Within r²SCAN+rVV10, CuAlCl4 (space group Pna21) (at 300 K) is found to have an a-axis phonon thermal conductivity κph of 0.49 W/m-K, a κL along b of 0.46 W/m-K and a c-axis phonon thermal conductivity kph of 0.63 W/m-K. Within r²SCAN, NZP-type RbHf2P3O12 (at 300 K) is found to have an a-axis phonon thermal conductivity κph of 1.4 W/m-K, a κL along b of 1.4 W/m-K and a c-axis phonon thermal conductivity kph of 1.3 W/m-K. Within r²SCAN+rVV10, BaSrGaGeN (space group P21/m) (at 300 K) is found to have a lattice thermal conductivity of 3.2 W/m-K, an isotope-pure lattice thermal conductivity (LTC) of 3.2 W/m-K, a κ_lat (grain size 100 nm) of 2.2 W/m-K, a lattice thermal diffusivity of 2.0 mm²/s, a volumetric heat capacity at constant volume of 1.55 MJ/(m³ K) and an anharmonic phonon linewidth as a percentage of phonon frequency (weighted by heat capacity) of 2.0. Within r²SCAN+rVV10, Hf3ZrS8 (space group R-3m) (at 300 K) is found to have a lattice thermal conductivity of 8.5 W/m-K, an isotope-pure lattice thermal conductivity (LTC) of 8.5 W/m-K, a κ_lat (grain size 100 nm) of 4.2 W/m-K, a lattice thermal diffusivity of 5.2 mm²/s, a volumetric heat capacity at constant volume of 1.62 MJ/(m³ K) and an anharmonic phonon linewidth as a percentage of phonon frequency (weighted by heat capacity) of 3.8. SnCdCu2Se2S2 (space group Fmm2, No. 42) (at 300 K) was studied in r²SCAN, where its a-axis phonon thermal conductivity κph equals 5.4 W/m-K, its κL along b equals 5.4 W/m-K and its c-axis phonon thermal conductivity kph equals 4.3 W/m-K. Within r²SCAN+rVV10, GeTeSe (space group C2/m, No. 12) (at 600 K) is found to have a κL along b of 2.5 W/m-K. D022 Al3V (at 300 K) was studied in r²SCAN (remark: metallic, and in good metals electrons carry most of the heat; the lattice part leaves out scattering by electrons, so may be too high), where its lattice thermal conductivity equals 43 W/m-K, its isotope-pure lattice thermal conductivity (LTC) equals 43 W/m-K, its κ_lat (grain size 100 nm) equals 29 W/m-K, its lattice thermal diffusivity equals 18 mm²/s, its volumetric heat capacity at constant volume equals 2.45 MJ/(m³ K) and its anharmonic phonon linewidth as a percentage of phonon frequency (weighted by heat capacity) equals 0.35. Within r²SCAN+U, Ni5O6 (space group C2/m, No. 12) (at 300 K) is found to have an a-axis phonon thermal conductivity κph of 12 W/m-K, a κL along b of 12 W/m-K and a c-axis phonon thermal conductivity kph of 12 W/m-K. Within r²SCAN+rVV10, Gd2Cl3 (space group C2/m, No. 12) (at 600 K) is found to have a lattice thermal conductivity of 1.7 W/m-K, an isotope-pure lattice thermal conductivity (LTC) of 1.7 W/m-K, a κ_lat (grain size 100 nm) of 1.3 W/m-K, a lattice thermal diffusivity of 1.1 mm²/s, a volumetric heat capacity at constant volume of 1.54 MJ/(m³ K) and an anharmonic phonon linewidth as a percentage of phonon frequency (weighted by heat capacity) of 3.1. Within r²SCAN+rVV10, InAgTeS (space group Cc, No. 9) (at 300 K) is found to have an a-axis phonon thermal conductivity κph of 0.86 W/m-K, a κL along b of 0.76 W/m-K and a c-axis phonon thermal conductivity kph of 1.1 W/m-K. Within r²SCAN+rVV10, Au3Na2RbAs2 (space group R-3m, No. 166) (at 300 K) is found to have a lattice thermal conductivity of 0.62 W/m-K, an isotope-pure lattice thermal conductivity (LTC) of 0.62 W/m-K, a κ_lat (grain size 100 nm) of 0.54 W/m-K, a lattice thermal diffusivity of 0.37 mm²/s, a volumetric heat capacity at constant volume of 1.68 MJ/(m³ K) and an anharmonic phonon linewidth as a percentage of phonon frequency (weighted by heat capacity) of 6.2. BiF3 (space group Pnma, No. 62) (at 300 K) was studied in r²SCAN, where its a-axis phonon thermal conductivity κph equals 2.2 W/m-K, its κL along b equals 1.9 W/m-K and its c-axis phonon thermal conductivity kph equals 1.4 W/m-K. Within r²SCAN, RhF4 (space group Fdd2, No. 43) (at 600 K) is found to have an a-axis phonon thermal conductivity κph of 2.4 W/m-K, a κL along b of 3.2 W/m-K and a c-axis phonon thermal conductivity kph of 1.6 W/m-K. NdLiP4O12 (space group C2/c, No. 15) (at 300 K) was studied in r²SCAN, where its a-axis phonon thermal conductivity κph equals 3.3 W/m-K, its κL along b equals 3.2 W/m-K and its c-axis phonon thermal conductivity kph equals 3.0 W/m-K. RuFeP4 (space group P2/m, No. 10) (at 300 K) was studied in r²SCAN, where its lattice thermal conductivity equals 44 W/m-K, its isotope-pure lattice thermal conductivity (LTC) equals 47 W/m-K, its κ_lat (grain size 100 nm) equals 25 W/m-K, its lattice thermal diffusivity equals 18 mm²/s, its volumetric heat capacity at constant volume equals 2.49 MJ/(m³ K) and its anharmonic phonon linewidth as a percentage of phonon frequency (weighted by heat capacity) equals 0.29. Cu2C3S3 (space group P-1) (at 300 K) was studied in r²SCAN (remark: metallic, and in good metals electrons carry most of the heat; the lattice part leaves out scattering by electrons, so may be too high), where its a-axis phonon thermal conductivity κph equals 0.83 W/m-K, its κL along b equals 1.7 W/m-K and its c-axis phonon thermal conductivity kph equals 1.3 W/m-K.